crystal, space group, case, theory, result
KLiCo₂Ga₅, I4/mcm, -, PBEsol, atomic volume 18 Å³/atom
Rh₄GeB, Pnma, (001) face, r²SCAN, surface formation energy 1.6 J m-2
Tl₂GeO₃, P6₃/m, -, r²SCAN, G-modulus 6 GPa; Young modulus 16 GPa
Ba4Sb2O, P4/nmm, -, r²SCAN, magnetization M 0.0 μB per atom